Simulation summary

We ran hybrid DFT (HSE06) on cubic Ca₈Pd intermetallic [Fm3̄m] (remark: doubtful) and found that its N(E) within ~0.2 eV of E_F is 0.719 states/eV per atom, its Poisson's ratio (Voigt–Reuss–Hill average) is 0.268, its polycrystalline longitudinal elastic wave velocity v_l is 4.112 km s⁻¹, its shear sound speed (polycrystalline) is 2.314 km s⁻¹ and its θ_D^el is 223.2 K.
When tetragonal V₂Cu₅Pd intermetallic [P4̄m2] is calculated with SevenNet-l3i5 (machine-learned potential), the minimum optical phonon frequency ω_min at the Γ point (imaginary modes negative) is 106.4 1/cm.
When cubic cesium sodium ytterbium iodide Cs₂NaYbI₆ [Fm3̄m] is calculated with hybrid DFT (HSE06) (remark: doubtful: two programs disagree under PBEsol; 4f levels left out), the calculated band gap is 4.4 eV.
When triclinic copper zinc tin oxide Cu₂ZnSnO₄ [P1̄] (ordered P1̄ structure) is calculated with DFT-PBEsol (remark: doubtful), the directionally averaged hole effective mass (harmonic mean) is 2.454 m_e.
We ran DFT (LDA) on tetragonal strontium lead zinc chloride SrPbZn₂Cl₈ [I4̄] and found that its m_e* is 1.05 m_e.
When monoclinic In₃Se₂S₂ [C2/m] is calculated with MACE-MPA-0 (machine-learned potential), the minimum optical phonon frequency ω_min at the Γ point (imaginary modes negative) is 36.69 1/cm.
We ran DFT-PBEsol on Fe3Se [Cmcm] and found that its polycrystalline longitudinal elastic wave velocity v_l is 5.143 km s⁻¹, its shear sound speed (polycrystalline) is 2.598 km s⁻¹ and its θ_D^el is 377.3 K.
We ran PBE0@PBE on orthorhombic strontium zirconium tin oxide Sr₂ZrSnO₆ [Pmm2] and found that its calculated band gap is 5.1 eV.
When Pd2Sb [Cmc21] is calculated with DFT-PBEsol, the N(E) within ~0.4 eV of E_F is 0.288 states/eV per atom, the G_H is 45.27 GPa, the E_VRH is 123.4 GPa, the Poisson's ratio (Voigt–Reuss–Hill average) is 0.363, the polycrystalline longitudinal elastic wave velocity v_l is 4.418 km s⁻¹ and the shear sound speed (polycrystalline) is 2.046 km s⁻¹.
We ran DFT-PBEsol on orthorhombic ordered In₀.₂₅Al₀.₇₅P₀.₂₅Sb₀.₇₅ [Pmm2] and found that its minimum optical phonon frequency ω_min at the Γ point (imaginary modes negative) is 39.19 1/cm.
When tetragonal Zr₅Rh₄Co intermetallic [P4/mmm] (cell parameters taken from Ti₅Rh₄Co) is calculated with rMS-RPBEl, the N(E) within ~0.2 eV of E_F is 0.829 states/eV per atom.
We ran SevenNet-l3i5 (machine-learned potential) on tetragonal Sr₂Au₂CoO₂Se₂ [I4/mmm] and found that its minimum optical phonon frequency ω_min at the Γ point (imaginary modes negative) is -136.9 1/cm.
When monoclinic MoRu₂ intermetallic [C2/m] is calculated with r²SCAN+rVV10, the calculated band gap is 0.0 eV.
When tetragonal Sr₂Au₄AgSn₃ intermetallic [P4̄m2] (+1% (001) biaxial strain) is calculated with DFT (r2SCAN), the perpendicular strain ε_⊥ along the (001) normal is -1.158 %.
When tetragonal ordered In₀.₂Al₀.₈P₀.₈As₀.₂ [I4̄] (cell parameters taken from GaAl₄P₄As) is calculated with PBEsol+D3(BJ), the calculated band gap is 1.4 eV.
When monoclinic ordered Zn₀.₅Hg₀.₅Se [P2₁/m] (cell parameters taken from ZnHgS₂) is calculated with rev-vdW-DF2, the average distance from each atom to its closest neighbor is 2.445 Å and the average distance from the Se site to its first coordination shell is 2.550 Å.
When Gd2Mn2O7 [C2/m] is calculated with CHGNet 0.3.0 (machine-learned potential) (remark: doubtful: it relaxed to a cell whose proportions differ from the given one's by over 8%), the B_0 is 90 GPa.
When monoclinic La₈P₄Se₂S [C2/m] is calculated with DFT (r2SCAN), the N(E) within ~0.4 eV of E_F is 0.547 states/eV per atom.
When tetragonal Ag₈Ni intermetallic [I4/mmm] is calculated with PET-OMat-S (machine-learned potential), the G_H is 24.36 GPa, the E_VRH is 67.39 GPa, the second-order elastic constant C11 is 137.2 GPa, the second-order elastic constant C12 is 63.01 GPa, the second-order elastic constant C13 is 88.82 GPa and the second-order elastic constant C33 is 111.4 GPa.
We ran SevenNet-l3i5 (machine-learned potential) on BaLaTi2O6 [P4/mmm] and found that its G_H is 81.24 GPa, its E_VRH is 208.7 GPa, its second-order elastic constant C11 is 263.0 GPa, its second-order elastic constant C12 is 112.5 GPa, its second-order elastic constant C13 is 104.8 GPa and its second-order elastic constant C33 is 283.1 GPa.
We ran hybrid DFT (HSE06) on MnReB8 [P2/m] and found that its calculated band gap is 0.0 eV.
When tetragonal CaTiIrAl intermetallic [P4/nmm] (-1% (110) biaxial strain) is calculated with hybrid DFT (HSE06) (remark: doubtful: the average over energy may be far from the value at the Fermi level itself, and can even change the other way), the N(E) within ~0.2 eV of E_F is 0.078 states/eV per atom.
When rhombohedral Ta₅V₂ intermetallic [R3̄m] is calculated with DFT-PBEsol, the cell volume per atom is 16 Å^3/atom.
We ran DFT-PBEsol on BaMnOsO6 [P-31c] and found that its net magnetic moment μ is 0.3 μB per atom.